Computed values

Task: estimate the r2SCAN result for rhombohedral CeInNSe$_2$ [R-3m, #166].
Answer: bulk modulus 36 GPa

Q: What does r2SCAN+rVV10 give for tetragonal ordered AgIn$_{0.5}$Ga$_{0.5}$Te$_2$ [I-4, #82]?
A: The bulk modulus is 47 GPa.

Q: What does r2SCAN give for orthorhombic Sc$_3$GeS$_2$ [Immm, #71]?
A: The bulk modulus is 94 GPa.

Task: estimate the r2SCAN+rVV10 result for RbCu3Se2 [C2/m].
Answer: bulk modulus 46 GPa